* antiperovskite FeCo3N: PET-OMat-S (machine-learned potential) isotropic shear modulus μ (Hill approximation) 79.66 GPa, E_Hill 212.6 GPa, elastic stiffness c11 355.7 GPa, elastic stiffness c12 142.5 GPa, elastic stiffness c44 65.46 GPa, polycrystalline Poisson's ratio ν (Hill average) 0.334